AlMe2(OiPr) adsorbed on bare wurtzite ZnO(10-10), molecular adsorption, coverage 0.75 nm⁻² by r2SCAN+rVV10 -> d_min(O_ads-Zn_surf) 1.97 Å, d_min(Al_ads-O_surf) 1.83 Å, largest change in Al-O bond length on adsorption 0.123 Å, largest change in C-O bond length on adsorption 0.030 Å, largest change in Al-C bond length on adsorption 0.026 Å